Computed values

PET-OMAD-S (machine-learned potential) run on Pb3MgSeTe3 (Amm2) finished: mean atomic volume = 31 Å3/atom